DFT results

Q: What does DFT (PBEsol) give for diffusion of Sc-site Ca via Sc vacancies in bixbyite Sc2O3 (path: the lowest for long-range travel, charge -4) (remark: the pair may not be bound; a rival form or path lies close; not checked against measurements)?
A: The migration volume (positive if pressure raises the barrier) is 0.8 Å3, the biaxial strain sensitivity of the activation energy for migration, (001) plane, tension positive, signed minimum over orientations is -79 meV/%, the rate of change of the diffusion barrier with equibiaxial tensile strain in the (001) plane, highest value over orientations is 48 meV/%, the minimum strain derivative of the migration barrier over orientations, uniaxial stress along [110] (tensile strain positive) is -58 meV/% and the maximum strain derivative of the migration barrier over orientations, uniaxial stress along [110] (tensile strain positive) is 94 meV/%.

Task: estimate the DFT (PBEsol) result for Pt interstitial migration in zinc-blende InP (F-43m) (path: the lowest for long-range travel, charge 0) (remark: the same calculation in r2SCAN missed its lab check).
Answer: migration volume (positive if pressure raises the barrier) -2.3 Å3, biaxial strain sensitivity of the activation energy for migration, (001) plane, tension positive, signed minimum over orientations 9 meV/%, rate of change of the diffusion barrier with equibiaxial tensile strain in the (001) plane, highest value over orientations 9 meV/%, minimum strain derivative of the migration barrier over orientations, uniaxial stress along [110] (tensile strain positive) -21 meV/% and maximum strain derivative of the migration barrier over orientations, uniaxial stress along [110] (tensile strain positive) 30 meV/%

Q: What does DFT (PBEsol) give for Pt interstitial migration in α-quartz GeO2 (path: the lowest for long-range travel along one line, charge +2) (remark: a rival form or path lies close; not checked against measurements)?
A: The migration volume (positive if pressure raises the barrier) is 11.6 Å3, the rate of change of the diffusion barrier with equibiaxial tensile strain in the (001) plane is -47 meV/%, the minimum strain derivative of the migration barrier over orientations, uniaxial stress along [100] (tensile strain positive) is -25 meV/% and the maximum strain derivative of the migration barrier over orientations, uniaxial stress along [100] (tensile strain positive) is 4 meV/%.

Q: What does DFT (PBEsol) give for Zr migration by the interstitial mechanism in 3C-SiC (F-43m) (path: the lowest for long-range travel, charge +2) (remark: a change of spin could lower the barrier; a rival form or path lies close; not checked against measurements)?
A: The migration volume (positive if pressure raises the barrier) is 2.2 Å3, the biaxial strain sensitivity of the activation energy for migration, (001) plane, tension positive, signed minimum over orientations is -45 meV/%, the rate of change of the diffusion barrier with equibiaxial tensile strain in the (001) plane, highest value over orientations is -32 meV/%, the minimum strain derivative of the migration barrier over orientations, uniaxial stress along [110] (tensile strain positive) is -79 meV/% and the maximum strain derivative of the migration barrier over orientations, uniaxial stress along [110] (tensile strain positive) is 43 meV/%.

Q: What does DFT (PBEsol) give for Cu migration by the interstitial mechanism in CaF2 (Fm-3m) (path: the lowest for long-range travel, charge +2) (remark: a rival form or path lies close; not checked against measurements)?
A: The migration volume (positive if pressure raises the barrier) is 11.5 Å3.

Task: estimate the r2SCAN meta-GGA result for Cu interstitial migration in zinc-blende GaSb (path: the lowest for long-range travel, charge +1) (remark: a rival form or path lies close; not checked against measurements).
Answer: migration volume (positive if pressure raises the barrier) -4.1 Å3, biaxial strain sensitivity of the activation energy for migration, (001) plane, tension positive, signed minimum over orientations 13 meV/%, rate of change of the diffusion barrier with equibiaxial tensile strain in the (001) plane, highest value over orientations 20 meV/%, minimum strain derivative of the migration barrier over orientations, uniaxial stress along [110] (tensile strain positive) 6 meV/% and maximum strain derivative of the migration barrier over orientations, uniaxial stress along [110] (tensile strain positive) 11 meV/%

Task: estimate the DFT (PBEsol) result for diffusion of C-site N via C vacancies in rock-salt TaC (Fm-3m) (path: the lowest for long-range travel) (remark: a rival form or path lies close; not checked against measurements).
Answer: migration volume (positive if pressure raises the barrier) 5.9 Å3, biaxial strain sensitivity of the activation energy for migration, (001) plane, tension positive, signed minimum over orientations -303 meV/%, rate of change of the diffusion barrier with equibiaxial tensile strain in the (001) plane, highest value over orientations -151 meV/%, minimum strain derivative of the migration barrier over orientations, uniaxial stress along [100] (tensile strain positive) -144 meV/% and maximum strain derivative of the migration barrier over orientations, uniaxial stress along [100] (tensile strain positive) -14 meV/%

Q: What does HSE06 hybrid DFT give for Pt interstitial migration in tetragonal ZrSiO4 (I4_1/amd) (path: the lowest for long-range travel along one line, charge 0) (remark: a rival form or path lies close; not checked against measurements)?
A: The migration volume (positive if pressure raises the barrier) is 1.9 Å3, the rate of change of the diffusion barrier with equibiaxial tensile strain in the (001) plane is -64 meV/%, the minimum strain derivative of the migration barrier over orientations, uniaxial stress along [100] (tensile strain positive) is -43 meV/% and the maximum strain derivative of the migration barrier over orientations, uniaxial stress along [100] (tensile strain positive) is -18 meV/%.

Task: estimate the HSE06 hybrid DFT result for C migration by the interstitial mechanism in zinc-blende AlAs (F-43m) (path: the lowest for long-range travel, charge -2) (remark: a rival form or path lies close; not checked against measurements).
Answer: migration volume (positive if pressure raises the barrier) 6.8 Å3, biaxial strain sensitivity of the activation energy for migration, (001) plane, tension positive, signed minimum over orientations -40 meV/%, rate of change of the diffusion barrier with equibiaxial tensile strain in the (001) plane, highest value over orientations -30 meV/%, minimum strain derivative of the migration barrier over orientations, uniaxial stress along [110] (tensile strain positive) -33 meV/% and maximum strain derivative of the migration barrier over orientations, uniaxial stress along [110] (tensile strain positive) -5 meV/%

Q: What does HSE06 hybrid DFT give for diffusion of O-site Cl via O vacancies in rhombohedral perovskite AlLaO3 (path: the lowest for long-range travel, charge +3) (remark: rough, as the host's stress is far from linear; the pair may not be bound; a rival form or path lies close; an unconfirmed saddle; not checked against measurements)?
A: The migration volume (positive if pressure raises the barrier) is 2.3 Å3, the rate of change of the diffusion barrier with equibiaxial tensile strain in the (001) plane is -79 meV/%, the minimum strain derivative of the migration barrier over orientations, uniaxial stress along [100] (tensile strain positive) is -80 meV/% and the maximum strain derivative of the migration barrier over orientations, uniaxial stress along [100] (tensile strain positive) is 29 meV/%.